Crystal, Symmetry, Theory, Volume [Å³/atom]
hexagonal K5Rb2SnZn, "P-6m2, No. 187", r2SCAN, 63.8
tetragonal CaMg2Sn2, "I4/mmm, No. 139", r2SCAN, 25.5